DFT results

Within HSEsol, a (001) film of AuAgIn (about 9 Å thick) is found to have a N(E) within ~0.2 eV of EF of 0.230 states/eV per atom.

A (10-10) film of CaPtAl (about 12 Å thick (on the ordered crystal's own axes), with Mg for the outermost Ca) was studied in DFT (PBEsol) (remark: doubtful), where its N(E) within ~0.2 eV of EF equals 0.445 states/eV per atom.

Within DFT (PBEsol), Sc2FeSi2 (space group C2/m) is found to have a N(E) within ~0.2 eV of EF of 0.670 states/eV per atom.

Within DFT (PBEsol), the MoFe2B4(0 0 1) surface (space group Immm) (12.5 Å film) is found to have a N(E) within ~0.2 eV of EF of 0.511 states/eV per atom, a spin polarization P close to the Fermi level of -47.69 % and a largest atomic spin magnetic moment of 1.619 μB.

In2GaP2As (space group P-3m1) was studied in HSEsol, where its N(E) within ~0.2 eV of EF equals 0.397 states/eV per atom.

The (001) surface of Ni6Cu5Al (space group Immm) (5.3 Å film) was studied in DFT (r2SCAN), where its N(E) within ~0.2 eV of EF equals 1.019 states/eV per atom.

A (0001)-oriented surface of CaIrO3 (calcium iridate) (space group R-3) (9.7 Å film) was studied in PBEsol+SOC, where its N(E) within ~0.2 eV of EF equals 0.812 states/eV per atom, its largest atomic spin magnetic moment equals 0.059 μB and its highest atom-resolved orbital moment mL in absolute value equals 0.023 μB.

Within hybrid DFT (HSE06), the Mg5Pd4In4(1 1 0) surface (space group I4/m) (8.6 Å film) (remark: doubtful) is found to have a N(E) within ~0.2 eV of EF of 0.304 states/eV per atom.

HfTiTaPd (space group P4mm) was studied in DFT (r2SCAN), where its N(E) within ~0.2 eV of EF equals 0.846 states/eV per atom and its average Fermi velocity equals 4.078 10⁵ m/s.

A sheet of Nb2CSSe (space group P3m1) (1 layer) was studied in HSE06+D3(BJ), where its N(E) within ~0.2 eV of EF equals 0.221 states/eV per atom.

the RhCo3Pt2(10-10) surface (space group P-3m1) (4.6 Å film) was studied in SOGGA, where its N(E) within ~0.2 eV of EF equals 1.338 states/eV per atom, its spin polarization P close to the Fermi level equals -56.72 % and its largest atomic spin magnetic moment equals 2.029 μB.

the Sr2CoTcO6(1 0 0) surface (space group I4/m) (10.9 Å film) was studied in N12 (remark: not the ground state), where its N(E) within ~0.2 eV of EF equals 0.402 states/eV per atom, its spin polarization P close to the Fermi level equals -96.54 % and its largest atomic spin magnetic moment equals 2.360 μB.

A (100) film of Ta2Al3 (about 9 Å thick) was studied in DFT (PBEsol), where its N(E) within ~0.2 eV of EF equals 0.410 states/eV per atom.

Within DFT (PBEsol), the (001) surface of Au2Cu (space group I4/mmm) (21.9 Å film) is found to have a N(E) within ~0.2 eV of EF of 0.265 states/eV per atom.

the La3Al2Sn2(1 0 0) surface (space group Immm) (11.0 Å film) was studied in DFT (r2SCAN), where its N(E) within ~0.2 eV of EF equals 0.874 states/eV per atom.

Within mBEEF, Nb2GaC (niobium gallium carbide) (space group R-3m) is found to have a N(E) within ~0.2 eV of EF of 0.440 states/eV per atom and an average Fermi velocity of 4.932 10⁵ m/s.

Within DFT (PBEsol), a (110) film of TiPt2Al (about 8 Å thick, with Ga for the outermost Al) (remark: doubtful) is found to have a N(E) within ~0.2 eV of EF of 0.787 states/eV per atom and a largest atomic spin magnetic moment of 0.649 μB.

Within DFT (r2SCAN), the NbWMo(1 0 0) surface (space group C2/m) (7.8 Å film) is found to have a N(E) within ~0.2 eV of EF of 0.867 states/eV per atom.

Au3Cu2Zn3 (space group P-62m) was studied in hybrid DFT (HSE06), where its N(E) within ~0.2 eV of EF equals 0.257 states/eV per atom.

Within DFT (PBEsol), the SrMg2PtSi(1 0 0) surface (space group I4mm) (6.6 Å film) is found to have a N(E) within ~0.2 eV of EF of 0.601 states/eV per atom.

Within DFT (r2SCAN), the AuAg8(1 1 0) surface (space group I4/mmm) (12.2 Å film) is found to have a N(E) within ~0.2 eV of EF of 0.285 states/eV per atom.

the Mg3PdZn(1 1 0) surface (space group C2/m) (8.7 Å film) was studied in r2SCAN+SOC (remark: doubtful), where its N(E) within ~0.2 eV of EF equals 0.365 states/eV per atom.

A (1 0 1)-oriented surface of CrSi (chromium monosilicide) (space group P4/nmm) (10.3 Å film) was studied in HISS, where its N(E) within ~0.2 eV of EF equals 0.307 states/eV per atom.

CaScTiPt2 (space group I-4m2) was studied in DFT (LDA), where its N(E) within ~0.2 eV of EF equals 0.868 states/eV per atom.

Ti2ZnAl3 (space group Cmmm) was studied in vdW-DF3-opt1, where its N(E) within ~0.2 eV of EF equals 0.515 states/eV per atom.

A sheet of Hf2ZrTaS8 (space group C2/m) (1 layer) was studied in HISS+SOC, where its N(E) within ~0.2 eV of EF equals 0.354 states/eV per atom.

Within DFT (PBEsol), the (11-20) surface of Ni2SnSb (space group P-6m2) (9.8 Å film) is found to have a N(E) within ~0.2 eV of EF of 0.620 states/eV per atom.

Within DFT (LDA), Au2In (space group I4/mcm) is found to have a N(E) within ~0.2 eV of EF of 0.283 states/eV per atom.

Within r2SCAN+D3(BJ), the TaMoN(0 1 0) surface (space group Cm) (5.9 Å film) (remark: doubtful: the cells may differ in a second way, such as a distortion that only some of them made, so their differences needn't come from the stated change) is found to have a N(E) within ~0.2 eV of EF of 0.551 states/eV per atom.

Within vdW-DF2, Fe5Al4Si (space group P4/mmm) is found to have a N(E) within ~0.2 eV of EF of 1.044 states/eV per atom, a spin polarization P close to the Fermi level of -46.76 % and a largest atomic spin magnetic moment of 0.655 μB.

the TaMo10(1 1 0) surface (space group C2/m) (4.1 Å film) was studied in hybrid DFT (HSE06), where its N(E) within ~0.2 eV of EF equals 0.565 states/eV per atom.

the Ni2GaGe2(1 0 0) surface (space group Pmmn) (8.0 Å film) was studied in DFT (r2SCAN), where its N(E) within ~0.2 eV of EF equals 0.372 states/eV per atom.